First-principles data

We ran WC on Sr2HfSnO6 (I4/m) (+2% uniaxial strain along [110]) (remark: without LO-TO splitting) and found that its highest zone-center phonon is 791 cm⁻¹.
When Al2MnNi (P4/mmm) is calculated with DFT-PBE, the density of states within about 0.2 eV of the Fermi level is 0.462 states/eV per atom, the mean Fermi velocity is 4.141 10⁵ m/s, the spin polarisation near the Fermi level is -21.84 % and the largest spin moment on one atom is 2.195 μB.
When La2YLuO6 (Pm) is calculated with DFT (r2SCAN), the theoretical smallest direct gap is 4.331 eV.
We ran DFT-PBE on PdPtCo2O4 (C2/m, monoclinic) (uniaxial [001] strain of +2%) and found that its volume is 10.6 Å³ per atom.
We ran DFT (r2SCAN) on MgTiO3 (magnesium titanium trioxide) (C2/m, monoclinic) ((001) biaxial strain, ε = +3%) and found that its electron effective mass is 4.57 electron masses.
We ran WC on Nb2TiVO8 (C2/m, monoclinic) and found that its magnetic moment is 0.21 μB per atom.
When PbRuO4 (P-421m, tetragonal) ((100) biaxial strain, ε = -2%) is calculated with DFT-PBEsol, the theoretical band gap is 0.00 eV.
We ran DFT-PBE on rhombohedral elemental antimony (R-3m, rhombohedral) (+2% (0001) biaxial strain, out-of-plane dimension fixed) and found that its energy relative to the unstrained cell is 8.474 meV/atom and its mean in-plane stress, positive in tension is 2.091 GPa.
When MnRuO3 (R3c, rhombohedral) ((0001) biaxial strain, ε = +1%) is calculated with DFT-PBE, the volume is 10.4 Å³ per atom.
We ran DFT-PBEsol on HfZrTiN3 (C2, monoclinic) and found that its lattice constant a is 5.435 Å, its lattice constant b is 9.407 Å, its lattice constant c is 3.135 Å, its density is 9.116 g/cm³ and its mean distance to the nearest neighbour is 2.189 Å.
We ran DFT-PBE on ordered Ta0.75Nb0.25N (Pmm2, orthorhombic) and found that its density of states within about 0.4 eV of the Fermi level is 0.167 states/eV per atom.
We ran PET-OMAD-S (machine-learned potential) on Mg2HfGeO6 (R3, rhombohedral) (under an applied pressure of 4 GPa) and found that its volume is 10.2 Å³ per atom.
We ran PET-OMAD-S (machine-learned potential) on MgCd3S2Se2 (Cm, monoclinic) and found that its formation energy is -0.76 eV per atom.
When Ti5C2N3 (I4/mmm, tetragonal) is calculated with DFT-PBEsol, the density of states within about 0.2 eV of the Fermi level is 0.333 states/eV per atom.
We ran vdW-DF-C09 on Li2SrNb2O7 (I4/mmm) and found that its electron effective mass is 0.40 electron masses.
When SnGeBiSb3Te8 (Pm, monoclinic) is calculated with PET-OMat-S (machine-learned potential), the formation energy is -0.02 eV per atom.